Simulation summary

- reaction Ir(C2H4)2(Cp)* → Ir(C2H4)(Cp)* + C2H4* on Ir(111) precovered with 1.9 (Cp) per nm², periodic surface cell of 1.61 square nanometres: harmonic transition-state theory on RPBE//rev-vdW-DF2 (remark: the layer has a lower arrangement that the search missed; the barrier may be too high, as the path starts above the reactants' lowest state; may be too fast, as any rise to the separated fragments isn't counted) log10 of the reaction probability per collision from the gas (300 °C, if the layer doesn't block it) -27.5
- Ti2N [P42/mnm], interstitial Nb: RPBE on r2SCAN geometries (remark: not checked against measurements; it pushes an atom of Ti off its site) solution energy (against bulk Nb) 5.56 eV
- m-zirconium dioxide, Pt<sub>Zr</sub>, charge +2, spin 1, about C1 symmetry, nucleus: Pt with 6 O at 1.93 to 1.98 Å, part of the defect, 1.96 Å from the atom with the most spin: r2SCAN on HSE06 geometries (remark: transition-metal guests' couplings missed their lab check; a lower, rearranged state exists; the orbital term is left out, and may be large; in a test radical the isotropic part was over 25% off the all-electron value) axial ¹⁹⁵Pt hyperfine coupling b (A∥ = a + 2b) -58.5 MHz
- surface of amorphous Al<sub>2</sub>O<sub>3</sub>, initially clean, with HBr adsorbed at an areal density of 2.7 nm⁻², removal of one surface atom as AlBr3(g), in-plane supercell area: 1.11 nm2: HSE06//r2SCAN+rVV10 (remark: not checked against measurements; a rebuilt layer, which a real surface needn't reach; an upper bound; one patch of a glass that a learned potential made) removal energy (at the easiest site found, with any ligands taken from the surface) 6.38 eV
- α-cristobalite SiO2(101) with 4.9 single silanols per nm², band of the O-H stretch of OH bonded to Hf (the 3rd highest in wavenumber of 3 such; one mode per cell) at the reacting site before the step Hf-O-H* + Zr(NMe2)4 → Hf-O-Zr(NMe2)3* + HNMe2 (earlier: HfCl4 binds at O-H and loses Cl as HCl, then H2O replaces the grafted group's Cl with OH, releasing HCl (three times)), 1.6 nm² cell: DFT (PBEsol) mean length of the stretching bonds 0.973 Å
- hexagonal lanthana, O<sub>i</sub>–Si<sub>La</sub>, charge -1, at a 4-fold site of O, C1 but nearly Cs symmetry, local vibrational mode: the 2nd highest of 5: RPBE at r2SCAN's lattice (remark: its lab check passed, but had no case like this; the structure may be metastable in r2SCAN) harmonic wavenumber 775 cm-1
- zircon-type ZrSiO<sub>4</sub>, N<sub>O</sub>–La<sub>Zr</sub>, lowest-energy configuration for each charge state: DD-r2SCAN (remark: the spin is unsure; not checked against measurements) relaxation volume (charge 0) 19.9 Å³
- baddeleyite-type hafnia, O<sub>i</sub>–H<sub>i</sub>, spin magnetic moments of 1 and 0 μB in charge states -2 and -3, respectively, metastable in charge state -3: HISS (remark: one charge is never the lowest (negative U); the pair isn't bound at some charges; one vibration describes it poorly; from an extrapolated curve; such values missed their lab check) Huang Rhys factor (charge -3, from the geometry of charge -2) 91
- TiC (titanium monocarbide) [Fm-3m], vanadium atom occupying a Ti lattice site: r2SCAN meta-GGA (remark: not checked against measurements) solution energy (against bulk V and bulk Ti) 0.77 eV
- polar orthorhombic (Pca21) Hf<sub>0.5</sub>Zr<sub>0.5</sub>O<sub>2</sub> with Ce on 12.5% of the cation sites, (111) film with ε<sub>xx</sub> = ε<sub>yy</sub> = +2% in the film plane, one Hf<sub>14</sub>Zr<sub>14</sub>Ce<sub>4</sub>O<sub>64</sub> SQS supercell, all polar units switched together via the tetragonal phase: HSE06 on r2SCAN+rVV10 geometries (remark: not checked against measurements) switching barrier 29.2 meV per formula unit
- amorphous In-Ga-Zn oxide (In:Ga:Zn = 1:1:2), O atom (bonded to 1 In, 1 Ga and 1 Zn; 3.72 Å from the defect) at interstitial H (charge +1; as a hydroxyl; nearest metals Zn at 2.4 Å, Zn at 2.4 Å, Zn at 2.5 Å, In at 2.7 Å and Zn at 2.8 Å): r2SCAN meta-GGA (remark: not checked against measurements; a learned potential made the glass; includes a lasting rearrangement of the glass; without the cell's charged background, about 0.2 eV higher per unit of positive charge; with the core hole its sign may differ) initial-state O 1s binding-energy shift (relative to its element's mean in the defect-free film) -0.23 eV, initial-state O 1s binding-energy shift (relative to the same atom without the defect) 0.11 eV
- amorphous In-Ga-Zn oxide (In:Ga:Zn = 2:3:1), Ga atom (bonded to 4 O; 3.82 Å from the defect) at an O vacancy (charge 0; the missing O was bonded to 2 Ga and 1 Zn; nearest metals Ga at 1.6 Å, Ga at 1.7 Å, Zn at 2.7 Å, Ga at 3.4 Å and Zn at 3.5 Å): r2SCAN meta-GGA (remark: such values missed their lab check; a learned potential made the glass) quadrupole coupling C_Q of ⁷¹Ga 12.4 MHz, field-gradient asymmetry η 0.22